clean strained Si(001)-(2×1), ε_∥ = +1.5%, reaction C (adatom) + Si (top layer) → C (top layer) + Si (adatom) (an adatom's exchange into the top layer), A = 2.44 nm² per surface cell by r²SCAN+rVV10 (remark: not checked against measurements; a bare dimer is flat rather than buckled in some state; on this stretched face a flat dimer may be lower) -> reaction energy (negative = exothermic) -0.42 eV
pristine W(110), ordered monolayer of the thiol C11H24OS (R-SH → RS* + ½ H2, R = 11-hydroxyundecyl), surface density 4.04 molecules per nm², 2 in each cell by optB88-vdW on rev-vdW-DF2 geometries (remark: not checked against measurements; noisy by about 0.05 eV) -> bare-surface work function Φ_0 5.07 eV
AlN(0001), with three F for every four top Al atoms, etch step *AlF + HF(g) → *AlF-F + H (on 1 N) (HF splitting its H-F bond), 1.00 nm² cell, site where one nitrogen atom initially has bonds of 1.91, 1.91, 1.91 and 1.91 Å to aluminum by r²SCAN+rVV10 (remark: the polar slab has an unscreened field; the saddle covers only a later part of the step; charges from the smooth valence density) -> summed Bader partial charge of the atoms supplied by the gas (transition state) -0.15 e
amorphous indium-zinc oxide (1:3 In:Zn), Zn atom (bonded to 4 O; 3.83 Å from the defect) at interstitial H (charge +1; as a hydroxyl; nearest metals Zn at 2.5 Å, Zn at 2.5 Å, Zn at 2.6 Å, Zn at 2.6 Å and Zn at 2.6 Å) by HSE06 on r²SCAN geometries (remark: such values missed their lab check; a learned potential made the glass; includes a lasting rearrangement of the glass) -> C_Q(⁶⁷Zn) 14.3 MHz